formula, system, functional, remark, result
V_Ga near the interface of pseudomorphic Al0.25Ga0.75N on GaN(0001), "3.6 Å into GaN off interface 1, the Ga polar face (0001) of GaN abutting Al0.25Ga0.75N, 4 N bonds, Fermi level at the valence-band edge of GaN, Ga referenced to α-Ga", HISS, one site in one model; the defect moves or rebonds away from this site; a hybrid's energy for a metal is a doubtful reference; not checked against measurements, E_f (q = +3) 4.80 eV; E_f (q = +2) 6.37 eV
cyclo[CH(SiI)CHCHCHCH] adsorbed on a Si/Ti-terminated C54-TiSi2(131) slab (axes a < b < c), -, r2SCAN+rVV10//rev-vdW-DF2, the same calculation in rev-vdW-DF2 missed its lab check, "E_f (vs. HI(g), SiH4(g), CH4(g), H2(g)) 3.52 eV"
O interstitial defect near the interface between SiO2 and the underlying Si3N4, "5.8 Å into the amorphous SiO2 from interface 1, bonded to 1 O + 1 Si at charge 0, bonded to 2 Si at charge -2, Fermi level at the VBM of amorphous Si3N4, against O2 molecules", r²SCAN, one site in one model; its depth differs with its charge; not checked against measurements, E_f (q = -1) 2.12 eV
Hf(HN(CH3)2)(N(CH3)2)2N adsorbed on Hf/N-terminated HfN(100), -, r2SCAN+rVV10//rev-vdW-DF2, the same calculation in rev-vdW-DF2 missed its lab check, "E_f (vs. Hf(s), CH4(g), NH3(g), H2(g)) 0.45 eV"
near-interface Zn_Al in an a-Al2O3/a-InGaZnO4 stack, "4.9 Å into the amorphous Al2O3 from interface 2, at a site bonded to 5 O, Fermi level at the VBM of amorphous InGaZnO4, against hcp Zn and fcc Al", HISS, one site in one model; a hybrid's energy for a metal is a doubtful reference; not checked against measurements, E_f (q = +1) 4.66 eV; E_f (q = 0) 6.15 eV; E_f (q = -1) 7.94 eV
O interstitial in amorphous In-Zn-O (In:Zn = 2:1), "site whose relaxed geometry at charge 0 is a peroxide anion, neighbors In at 2.11 and 2.23 Å for one O, Zn at 1.97 Å and In at 2.20 Å for its partner, EF at the bottom of the conduction band, ½O2 as reference", DD-PBE0, "a learned potential made the glass; not checked against measurements, and a related check on crystals missed; one site in one model; includes a lasting rearrangement of the glass", E_f (q = -2) -1.36 eV
atomic H adsorbed on Ni-terminated δ-Ni2Si(100) (axes b < a < c) precovered with 22.9 Ni per nm², in-plane cell area 1.05 nm², rev-vdW-DF2, this method missed its lab check on clean surfaces, H2(g)-referenced formation energy -0.46 eV; shift in adsorption energy vs. the clean surface (positive if weaker) -0.19 eV
"H/MoSi2(112) (tetragonal, Si termination, O precoverage 7.3 nm⁻²)", in-plane cell area 1.24 nm², r2SCAN+rVV10//rev-vdW-DF2, the same calculation in rev-vdW-DF2 missed its lab check on clean surfaces; the surface itself rearranges; the layer rearranges into a lower form than its reference; may include a further rebuilding of the surface, H2(g)-referenced formation energy -0.03 eV; shift in adsorption energy vs. the clean surface (positive if weaker) 0.60 eV
Ni(CH3CH(CH2)CH3)(tmeda)Cl adsorbed on Al-terminated Ni2Al3(10-11), tmeda: tetramethylethylenediamine, r2SCAN+rVV10//rev-vdW-DF2, "the same calculation in rev-vdW-DF2 missed its lab check; may include the slab's own magnetism; some starts fell apart, so it may be short-lived", "ΔE_form, energy zero set by solid Ni and CH4, NH3, HCl and H2 gases 7.39 eV"
interstitially incorporated O close to where the SiO2 film meets the 4H-SiC(11-20) substrate, "in a-SiO2, 0.8 Å from interface 1, nearest neighbours 2 Si (q = +1) and 2 Si (q = -2), EF at the top of the 4H-SiC valence band, vs. O2 molecules", HSE, one site in one model; the defect moves or rebonds away from this site; a charge may be bound only by the small cell; not checked against measurements, E_f (q = +1) 0.51 eV
adsorbed Rh(cyclo[CH2CH2CHCHCH2CHCHCH])(EtCp) on the Rh(100) slab, -, r2SCAN+rVV10//rev-vdW-DF2, the same calculation in rev-vdW-DF2 missed its lab check; a bond is so stretched that an adsorbate may be little more than its pieces, "formation energy with Rh(s), CH4(g) and H2(g) as reference states 12.73 eV"
Al(hfac) adsorbed on Al/Cu-terminated η2-CuAl(001) (axes b < c < a), hfac: hexafluoroacetylacetonate, rev-vdW-DF2, this method missed its lab check, "ΔE_form, energy zero set by solid Al and H2O, CH4, HF and H2 gases 6.45 eV"